First-principles data

Formula; Space group; Method; Elastic constant C13 [GPa]; Elastic constant C33 [GPa]; Elastic constant C44 [GPa]; Poisson's ratio (Hill average); Longitudinal speed of sound in a polycrystal [km/s]; Transverse speed of sound in a polycrystal [km/s]
MgLaY; I4mm; PBEsol; 34.95; 41.40; 38.33; 0.283; 3.677; 2.023